Formula, Symmetry, Case, Method, Remark, Result, measured
monoclinic Hf4Sc2LiNaS12, "Cm, no. 8", -, DFT-r2SCAN, -, density 4.39 g/cm³; energy above competing phases 8 meV/atom; cohesive energy 5.47 eV/atom, -
monoclinic Sb10F29, "Cm, no. 8", -, r2SCAN+rVV10, -, formation energy -2.47 eV per atom, -
monoclinic In3Sc7S12, "P2_1/m, no. 11", -, r2SCAN+rVV10, -, net magnetic moment 0.00 μB per atom, -
(1 1 1)-oriented cubic W2Ag2O7 surface, "Fd-3m, no. 227", -, DFT-r2SCAN, -, surface energy 0.86 J/m², -
Ca3Ir8Ge4As4, P4/mmm, -, DFT-PBEsol, -, formation energy -0.51 eV per atom, -
BaSrC3, Cm, "temperature: 300, carriers: electrons, doping: 19", r2SCAN's bands with HSE06's correction to the gap (with spin-orbit coupling), -, calculated band gap with spin-orbit coupling 1.00 eV, -
orthorhombic Ru2GdSi, "Cmcm, no. 63", -, DFT-r2SCAN, -, bulk modulus 158 GPa, -
orthorhombic GaCo2N3, "Imm2, no. 44", -, DFT-r2SCAN, -, largest atomic moment 1.56 μB; magnetisation 0.00 T; size of the spin polarisation at Fermi level 0.00 %; lead of parallel spins over the best other order -158 meV per magnetic atom, -
Pd3Ga, P63/mmc, (10-10) surface, DFT-r2SCAN, -, work function 4.85 eV, -
(0 0 1)-oriented orthorhombic ZnMn4C2 surface, "Pnma, no. 62", -, DFT-r2SCAN, -, work function 3.95 eV, -
cubic Ga13Cs6Ge13As8, "F-43m, no. 216", -, DFT-r2SCAN, -, shear modulus 43 GPa; Young's modulus 101 GPa, -
monoclinic Ta2SiTe4, "P2_1/c, no. 14", -, r2SCAN+rVV10, -, formation energy -0.44 eV per atom, -
trigonal Bi2BaTe2O12, "P-3, no. 147", -, DFT-HSE06, -, calculated least direct gap 2.96 eV, -
(1 1 7)-oriented orthorhombic AlNb4 surface, "Fmmm, no. 69", -, DFT-r2SCAN, -, surface energy 2.28 J/m², -
tetragonal CdCaO2, "I4_1/amd, no. 141", -, DFT-r2SCAN, -, formation energy -2.26 eV per atom, -
hexagonal PbTi5C4, "P6_3/mmc, no. 194", -, DFT-r2SCAN, -, density 6.71 g/cm³; energy above competing phases 18 meV/atom; cohesive energy 6.54 eV/atom; states at Fermi level 0.36 per eV per atom, -
orthorhombic Bi10Ti6La2K, "Fmmm, no. 69", -, r2SCAN+rVV10, -, volume 27.3 Å³ per atom, -
rhombohedral HfCeN2, "R-3m, no. 166", -, DFT-r2SCAN, -, density 10.66 g/cm³; energy above competing phases -62 meV/atom; cohesive energy 6.85 eV/atom; states at Fermi level 0.48 per eV per atom, -
Mo3NiPt2, P21/m, "(010) surface, no spin", DFT-r2SCAN, -, surface energy 2.52 J/m², -
BaPd2Bi2, P21/m, (11-2) surface, r2SCAN+rVV10, -, work function 3.74 eV, -
orthorhombic Hf6Sc5N12, "Cmcm, no. 63", -, DFT-r2SCAN, -, bulk modulus 231 GPa, -
monoclinic Cr7GaZn23BiN32, "Cm, no. 8", -, DFT-r2SCAN, -, net magnetic moment 0.00 μB per atom, -
(1 0 0)-oriented monoclinic ZrCrSc2Ge4Se12 surface, "C2, no. 5", -, r2SCAN+rVV10, -, surface energy 0.34 J/m², -
rock-salt MnO, "Fm-3m, no. 225", -, r2SCAN+U, -, largest atomic moment 4.25 μB; magnetisation 0.00 T; lead of parallel spins over the best other order -71 meV per magnetic atom, ordered moment = 4.58 μB (for Mn)
(10-14)-oriented rhombohedral BiY2Sb surface, "R-3m, no. 166", -, DFT-r2SCAN, -, surface energy 0.57 J/m², -
2H-WS2, P63/mmc, -, r2SCAN+D4, -, net magnetic moment 0.00 μB per atom, -
IrAs2, P2/c, -, DFT-r2SCAN, -, formation energy -0.54 eV per atom, -
cubic Ti3LiCN3, "Pm-3m, no. 221", -, DFT-r2SCAN, -, volume 9.3 Å³ per atom, -
(1 1 0)-oriented orthorhombic ZnO surface, "Immm, no. 71", -, DFT-r2SCAN, may be polar, surface energy 0.77 J/m², -
monoclinic AlTi35Hf11Si, "Pm, no. 6", -, DFT-r2SCAN, -, volume 18.3 Å³ per atom, -
Y11Ga20SbO48, C2, -, r2SCANh, -, calculated band gap 3.76 eV, -
Pd6Ge2Bi, Pnma, (011) surface, DFT-r2SCAN, "on (011), next to Pd", barrier to splitting adsorbed H2 in r2SCAN 0.46 eV; barrier to splitting gaseous H2 in r2SCAN 0.16 eV; energy of H2's fragments side by side in r2SCAN -0.24 eV; transition-state energy for splitting H2 in r2SCAN 0.16 eV, -